Calculated properties

We ran r²SCAN on N replacing O, with added F, close to the interface of the a-SiO₂/a-InGaZnO₄ heterostructure, model no. 2 (d_int = 6.4 Å (in a-InGaZnO₄, from interface #1)) (remark: one site in one model; a metastable level in HSE06; the glass itself may hold the carrier; includes a wider rearrangement of the stack; an unsure charge correction; the same calculation in HSE06 missed its lab check) and found that its Et − Ev (+3/+2), a-InGaZnO₄ is 1.30 eV.
When AlH₂(CH₃)(a) → AlH₂(a) + CH₃(a), Al₃Sc(111), Al/Sc termination is calculated with RPBE//rev-vdW-DF2, the activation energy (Ea) relative to the adsorbed reactant state is 0.96 eV and the transition-state energy relative to the gas-phase reactant is -0.46 eV.
When Ni interstitial at the interstitial-type Frank partial dislocation in silicon [No. 227] (Burgers vector 1/3⟨111⟩, line along ⟨110⟩, fault plane (111), core structure: 5/7 ring, with every atom fourfold, one defect per 15.4 Å of line) is calculated with HSE06 on r2SCAN geometries (remark: not checked against measurements), the most stable charge state at the dislocation core with the Fermi level at mid-gap is 0.00 e and the most stable charge state in the bulk with the Fermi level at mid-gap is 0.00 e.
When GeCl₃(OH)⁺ → GeCl₂(OH)⁺ + Cl (gas phase) is calculated with ωB97M-V//ωB97X-D3(BJ) (remark: not checked against measurements), the E_diss at 0 K is 0.88 eV.
When Si–O bond cleavage in SiF₃-OSi(OH)₃ (SiO₂ cluster model) by two HF molecules in aqueous solution (1 M pre-complexed etchant, +3 explicit H2O, associative route, alternative to the lowest route found) is calculated with ωB97M-V/C-PCM//B3LYP-D4 (remark: this method missed its lab check), the ΔG‡ at 25 °C (maximum rise in G from the reactants or any prior minimum) is 52.7 kJ/mol.
When an ordered monolayer of the amine C4H11N (R-NH2 → RNH2*, R = butyl) on (110) face of bare tungsten (4.04 × 10¹⁴ molecules/cm², 2 per cell) is calculated with r2SCAN+rVV10 on rev-vdW-DF2 geometries (remark: not checked against measurements), the monolayer formation energy per molecule from the uncoated substrate and the vapor (negative values favorable) is -1.47 eV and the surface work function prior to functionalisation is 5.02 eV.
When the reaction Si-Si + H2 → Si-H + H-Si of one molecule with one Si-Si bond in amorphous hydrogenated silicon carbide (a-SiC:H) containing 42 at.% hydrogen (Si₄₀C₄₄H₆₀ model) (at one 2.4 Å bond picked as typical, with the attacked Si bonded to 3 C and 1 Si, and the leaving Si to 1 H, 1 C and 2 Si at angles of 106°, 107° and 115° to the bond, in the product) is calculated with r2SCAN+rVV10 (remark: the glass is a bond-switching model), the net charge on the attacked Si by Bader partitioning is 2.74 e, the partial charge (Bader) on the leaving Si is 1.96 e, the Bader charge q of the attacking H from the incoming molecule is -0.70 e and the Bader effective charge of the H atom that undergoes transfer is -0.65 e.
We ran LAK on r2SCAN geometries on a Ga atom (bonded to 4 O at 1.83 to 1.98 Å) in amorphous InGaZnO4 of low density (5.53 g/cm³) (defect-free, quenched sample 6) (remark: such values missed their lab check; a learned potential made the glass) and found that its ⁷¹Ga quadrupolar coupling constant C_Q is 21.6 MHz.
We ran rev-vdW-DF2 on SiFI adsorbed on Si-terminated IrSi(011) (axes b < a < c) and found that its shortest adsorbate-to-substrate Si–Ir bond distance is 2.31 angstrom, its shortest adsorbate-to-substrate I–Si bond distance is 2.79 angstrom, its adsorbate F–Si bond length is 1.61 angstrom and its adsorbate Si–I bond length is 2.64 angstrom.
When a surface Si atom (bonded to 4 Ni and Si, and to Ta of the adsorbate; level with the adsorbate-free surface's top heavy atom) beside reacted TaCl5 (split into Cl3Ta (on Ni and Si) and 2 × Cl (on Si)) on bare NiSi(010), in the setting Pnma, whose b is the shortest axis (coverage 0.89 per nm²) is calculated with PBEsol ΔSCF on r2SCAN+rVV10 geometries (remark: its lab check passed, but had no case like this; the thin slab distorts; the surface is metastable, as it has a lower form; other products may be lower), the binding energy Eb of the silicon 2p3/2 level with respect to the Fermi energy after calibration to one experimental line is 99.45 eV and the binding energy offset of the silicon 2p3/2 photoemission peak from the substrate's own peak is -0.31 eV.
We ran DD-r2SCAN on a nearest-neighbor Cl_{O}–Hᵢ pair in monoclinic zirconia [No. 14] (ground-state structure at each charge state q) (remark: not checked against measurements) and found that its minimum principal component of the elastic dipole tensor, charge state +2, Fermi level at the valence band maximum (positive for expansion) is -1.4 eV, its middle eigenvalue of the elastic dipole tensor, charge state +2, EF at the valence band maximum (positive for lattice expansion) is 5.7 eV and its maximum principal elastic dipole, charge +2, EF − E_VBM = 0 (positive for expansion) is 22.2 eV.
We ran scalar-relativistic LDA on the Re + Au system (two neutral atoms in free space) (lowest-energy electronic solution found, vs. two non-interacting atoms) (remark: not checked against measurements) and found that its E_int at R = 1 Å is 314.8 eV.
We ran r²SCAN on an O atom (bonded to 3 In and 1 Ga; 3.67 Å from the defect) at interstitial H (charge +1; as a hydroxyl; nearest metals Ga at 2.3 Å, Ga at 2.4 Å, Ga at 2.5 Å, In at 3.1 Å and In at 3.2 Å) in amorphous oxide of In and Ga in the atomic ratio 1:5 (remark: such values missed their lab check; a learned potential made the glass) and found that its oxygen-17 quadrupolar coupling C_Q is 2.32 MHz and its electric field gradient asymmetry parameter is 0.37.
When the Sc-Ni-In compound ScNi₂In [No. 225] (monocrystalline with (110) top facet, current flow along [11̄0], zero surface specularity) is calculated with r2SCAN + a Boltzmann size-effect model (remark: not checked against measurements; its bulk resistivity comes from a calculation that missed its lab check), the resistivity at 295 K for a film thickness of 5 nm is 28.2 μΩ-cm, the resistivity at 295 K for a film thickness of 10 nm is 21.1 μΩ-cm and the resistivity at 295 K for a film thickness of 20 nm is 17.6 μΩ-cm.
We ran r2SCAN on r2SCAN+rVV10 geometries on a surface Si atom (bonded to 3 O, and to Si of the adsorbate; 1.4 Å below the adsorbate-free surface's top heavy atom) beside reacted SiCl2 (turned into Cl2HOSi (with OH from the slab, on Si)) on hydroxylated α-cristobalite SiO₂(101) (single silanols, 4.9 OH/nm²) (coverage 0.61 × 10¹⁴ cm⁻²) (remark: other products may be lower) and found that its net Bader charge of the silicon atom in the ground state is 2.59 e and its Bader charge of Si with the core hole (hole charge included) is 2.20 e.
We ran r2SCAN+rVV10 on an inhibitor layer of benzaldehyde (bound by benzaldehyde → C7H5O* + ½ H2) on bare ruthenium(0001) (surface cell area 1.57 nm², 0.6 molecules nm⁻²) and found that its work function is 4.65 eV.
We ran PBEsol ΔSCF on r2SCAN+rVV10 geometries on a Cl atom (in Cl3Hf; bonded to Hf, and to Zn of the surface; one of 2 alike) of the adsorbed product of the step HfCl4 → HfCl3* + Cl* on clean wurtzite ZnO(101̄0) (coverage 0.75 × 10¹⁴ cm⁻²) (remark: its lab check passed, but had no case like this; the product may have lower forms) and found that its chlorine 2p3/2 ionisation energy referred to the adsorbate-free surface's vacuum level after calibration against a single measured line is 204.50 eV.
When the reaction Ru(tmm)(CO)3 → Ru(tmm)(CO)2* + CO* (Ru(tmm)(CO)3 = tricarbonyl(trimethylenemethane)ruthenium) at a full inhibitor layer of butanal (bound by butanal → C4H7O* + ½ H2; 5.6 per nm²) on bare TiN(100) (1.78 nm² cell, gas at 10 Pa) is calculated with transition-state theory on optB88-vdW//r2SCAN+rVV10 (remark: not checked against measurements; a higher saddle may lie on the way; from a constrained structure, not a true saddle; its electronic state is in doubt; the inhibitors move aside, over an unknown barrier; the product can fall back, so it assumes a further step that takes 1 s; with estimated vibrations), the log10 of the net rate per site in s⁻¹ at 150 °C, ignoring competing reactions is -23.8, the log10 of the net rate per site in s⁻¹ at 250 °C, ignoring competing reactions is -20.4 and the log10 of the net rate per site in s⁻¹ at 350 °C, ignoring competing reactions is -19.2.
When a surface O atom (bonded to H and 3 Al; 2.2 Å below the surface's top heavy atom; one of 7 alike) of hydroxylated α-Al2O3(0001), with 5.1 terminal OH and 5.1 bridging OH per nm² is calculated with r2SCAN+rVV10, the bonded O–H distance is 0.97 angstrom, the d_min(O–Al) is 1.85 angstrom and the distance from O to its farthest bonded Al neighbor is 2.11 angstrom.
We ran CCSD(T)//PBE0-D3(BJ) on the gas-phase reaction La(OiPr)3 → LaH(OiPr)2 + Me2CO (remark: not checked against measurements) and found that its ΔH_rxn at 298 K is 233.3 kJ/mol.
When a nearest-neighbor Vac_{Ga}–Hᵢ pair in hexagonal gallium nitride (charge -2, Cs symmetry, local vibrational mode: the highest of 4, mainly a stretch of N-H) is calculated with RPBE at r2SCAN's lattice, the harmonic vibrational wavenumber is 3181 1/cm.
We ran r²SCAN on Mg-substituted m-phase Hf₀.₅Zr₀.₅O₂ (P21/c) with a Mg cation fraction of 3.12% and a compensating O-vacancy fraction of 1.56% (coherent with the (111) plane of the polar phase at 0% biaxial strain, in its own most stable orientation, one SQS supercell (Zr₁₆Hf₁₅MgO₆₃)) (remark: not checked against measurements; the monoclinic phase is strongly distorted) and found that its mean static k value at fixed strain is 26.7, its out-of-plane static dielectric constant at constant strain, long axis about 55° and twofold axis about 55° off the film normal, the normal lying in its acute angle is 22.0, its mean high-frequency relative permittivity is 4.63, its smallest principal value of εr^S (static) is 16.6, its intermediate principal static dielectric constant (strain-clamped) is 23.9 and its maximum principal static dielectric constant, strain-clamped is 39.7.
We ran r2SCAN ΔSCF on a Ga atom (with a share of the trapped electrons; neighbours O at 1.89, 2.01 and 2.06 Å; nearest metal Ga at 2.63 Å; 1.43 Å from the defect) at an O vacancy (charge 0; the missing O was bonded to 2 Ga and 1 Zn; nearest metals Ga at 1.4 Å, Ga at 1.5 Å, Zn at 2.1 Å, Ga at 2.8 Å and Ga at 3.7 Å) in In-Ga-Zn oxide (amorphous, 2:1:1 metal atomic ratio) (remark: not checked against measurements; a learned potential made the glass) and found that its gallium 2p core-level binding energy minus its mean value in the film without defects is -0.07 eV.
We ran rev-vdW-DF2 on the reaction Al(C2H5)2(Cp)* → Al(C2H5)2* + (Cp)* on Al-terminated RuAl(100) (remark: this method puts whole depositions too far uphill) and found that its energy change of the surface reaction, each species adsorbed on its own is 0.17 eV.